| Crystal | Space group | System | Functional | Remark | Result |
|---|---|---|---|---|---|
| zinc-blende gallium monophosphide | F-43m | Ga-site Rh, overall spin moment 2 μB when the defect charge is 0, 3 μB when it is -1, metastable arrangement when it is 0 | DD-r²SCAN | from an extrapolated curve; such barriers missed their lab check, and real ones can be far lower | height of the crossing point above the initial-state minimum in the configuration coordinate diagram, electron capture at q = 0 2.32 eV; classical hole-capture energy barrier from the crossing of the configuration-coordinate curves, initial charge -1 1.02 eV |
| beta-trisilicon tetranitride | - | complex formed by a Si monovacancy and a H interstitial, overall spin moment 0 μB when the defect charge is +1, 1 μB when it is 0, metastable arrangement when it is 0 | HSE06 | the same atoms are lower as another defect; such barriers missed their lab check, and real ones can be far lower | classical hole-capture energy barrier from the crossing of the configuration-coordinate curves, initial charge 0 0.01 eV; Marcus activation energy for hole capture by the defect in charge state 0 0.02 eV |
| beta-gallium sesquioxide | C2/m | complex formed by Ga-site Fe and a H interstitial, gallium site having 6 oxygen neighbours, mean distance 2.00 Å, excess of spin-up over spin-down worth 5 μB at charge +1 and 4 μB at charge 0, charge +1 relaxed to a metastable form | r2SCAN | the host also self-traps holes; such barriers missed their lab check, and real ones can be far lower | classical hole-capture energy barrier from the crossing of the configuration-coordinate curves, initial charge 0 0.87 eV |
| hexagonal gallium mononitride | - | complex formed by N-site F and N-site S, spin-polarized, total moment 1 μB at charge state +2 and 0 μB at charge state +1 | HISS | one charge is never the lowest (negative U); the pair isn't bound at some charges; from an extrapolated curve; such barriers missed their lab check, and real ones can be far lower | height of the crossing point above the initial-state minimum in the configuration coordinate diagram, electron capture at q = +2 0.20 eV |
| monoclinic zirconium(IV) oxide | - | N interstitial, spin-polarized, total moment 0 μB at charge state +3 and 1 μB at charge state +2 | HSE06 | the host also self-traps holes; such barriers missed their lab check, and real ones can be far lower | classical hole-capture energy barrier from the crossing of the configuration-coordinate curves, initial charge +2 0.00 eV; Marcus activation energy for hole capture by the defect in charge state +2 0.00 eV |
| alpha-quartz silicon(IV) oxide | - | complex formed by Si-site Mg and an O monovacancy, overall spin moment 0 μB when the defect charge is 0, 1 μB when it is -1, metastable arrangement when it is 0 | HISS | it has rearranged away from the named sites; one vibration describes it poorly; from an extrapolated curve; such barriers missed their lab check, and real ones can be far lower | height of the crossing point above the initial-state minimum in the configuration coordinate diagram, electron capture at q = 0 0.12 eV |
| HfZrO4 | Pc | F on O's site, on the O site with 1 Hf + 2 Zr neighbours at a mean 2.11 Å, net spin 0 μB at charge +1 and 1 μB at charge 0, in a metastable form at charge +1 | r2SCAN | from an extrapolated curve; such barriers missed their lab check, and real ones can be far lower | height of the crossing point above the initial-state minimum in the configuration coordinate diagram, electron capture at q = +1 0.12 eV; E_b (Marcus), electron capture, q = +1 0.14 eV |
| 4H-carborundum | - | complex formed by antisite C on the Si sublattice and C-site F, hk pair with h on the Si sublattice and k on the C sublattice, net magnetic moment 1 μB when the charge is +2 and 0 μB when it is +1 | r2SCAN | may be a broken-symmetry spin state; one vibration describes it poorly; such barriers missed their lab check, and real ones can be far lower | classical hole-capture energy barrier from the crossing of the configuration-coordinate curves, initial charge +1 1.41 eV; Marcus activation energy for hole capture by the defect in charge state +1 0.51 eV |
| HfO2 | Pca21 | interstitial O, net spin 0 μB at charge +2 and 1 μB at charge +1, in a metastable form at charge +2 | HISS | a lower electronic state was found; one charge is never the lowest (negative U); one vibration describes it poorly; such barriers missed their lab check, and real ones can be far lower | classical hole-capture energy barrier from the crossing of the configuration-coordinate curves, initial charge +1 0.58 eV |
| bixbyite In2O3 | Ia-3 | Zn on In's site, on the In site with 6 O neighbours at a mean 2.19 Å, net spin 2 μB at charge +1 and 1 μB at charge 0 | HSE06 | the same atoms are lower as another defect; the host also self-traps holes; such barriers missed their lab check, and real ones can be far lower | classical hole-capture energy barrier from the crossing of the configuration-coordinate curves, initial charge 0 0.01 eV; Marcus activation energy for hole capture by the defect in charge state 0 0.04 eV |
| 2H-aluminium nitride | - | Al-site K, spin-polarized, total moment 0 μB at charge state 0 and 1 μB at charge state -1 | DD-r²SCAN | the spin is unsure; may be a broken-symmetry spin state; from an extrapolated curve; such barriers missed their lab check, and real ones can be far lower | classical hole-capture energy barrier from the crossing of the configuration-coordinate curves, initial charge -1 0.56 eV |
| hexagonal La2O3 | P-3m1 | C on La's site, net spin 1 μB at charge -2 and 2 μB at charge -3, in a metastable form at charge -3 | HSE06 | it has rearranged away from the named sites; one charge is never the lowest (negative U); the same atoms are lower as another defect; such barriers missed their lab check, and real ones can be far lower | height of the crossing point above the initial-state minimum in the configuration coordinate diagram, electron capture at q = -2 0.10 eV |